Calculated properties

[HSE06] barium metaphosphate (P-31m), fixed RaP2O6 cell: calculated bandgap = 6.06 eV
[PBEsol] MoPt2Ag (P4/mmm) (remark: doubtful): electrical resistivity at 300 K = 12.2 micro-ohm cm
[r²SCAN+SOC] Tb2O2S (P-3m1): net magnetic moment μ = 2.39 μ_B/atom
[AM05+SOC] Co1 Li3 O4 (Cmmm) (remark: not the ground state): net magnetic moment μ = 0.25 μ_B/atom
[PBEsol] Cd2 Ge1 P4 Si1 (I-4): static dielectric constant ε_0 = 14.2
[r²SCAN] Ag1 Au1 Pd1 Y1 (I-4m2): ρ_ph(300 K) in the ab plane = 15.95 micro-ohm cm, phonon-limited resistivity along the c axis at 300 K = 20.48 micro-ohm cm, electron-phonon mass enhancement parameter λ = 0.342, electronic mean free path at T = 300 K = 10.79 nm
[OFR2] C1 N3 Ta2 V2 (Pmm2) (remark: doubtful: the average over energy may be far from the value at the Fermi level itself, and can even change the other way): N(E) within ~0.2 eV of E_F = 0.454 states/eV per atom
[PBEsol] Cu2 Ge1 Mg1 Se4 (I-42m): G_Hill = 22.87 GPa, Young's modulus E in the Hill approximation = 61.35 GPa, stiffness matrix element C11 = 84.32 GPa, stiffness matrix element C12 = 58.07 GPa, stiffness matrix element C13 = 53.96 GPa, stiffness matrix element C33 = 79.46 GPa
[r²SCAN+SOC] Bi1 Ga1 In1 N1 (Pmn21): formation energy from the elements = 0.14 eV atom⁻¹
[PET-MAD-S 1.6 (machine-learned potential)] ZrIn2Ga (I4/mmm), at 1.5 GPa: lowest Γ-point phonon frequency excluding acoustic modes (imaginary reported as negative) = 90.16 cm-1
[TM] Cu1 In4 Ni1 (P4/mmm), 1.5 GPa: calculated bandgap = 0.00 eV
[r²SCAN] Al3NAs2 (I-4m2), -0.75% uniaxial strain along [110]: strain energy per atom = 0.398 meV atom⁻¹, uniaxial tensile stress (negative in compression) = -0.946 GPa